crystal, space group, system, functional, remark, principal ²⁷Al hyperfine value (smallest in size) [MHz], principal ²⁷Al hyperfine value (middle in size) [MHz], principal ²⁷Al hyperfine value (largest in size) [MHz]
wurtzite AlN, "P6_3mc, #186", "pair made of a S substitutional on N and a N monovacancy, charge +1, spin 1/2, about C1 symmetry, nucleus: Al with 2 N at 1.87 to 1.88 Å and 1 S at 2.27 Å, with the most spin", HSE06, the isotropic part lacks core polarization, 262, 266, 331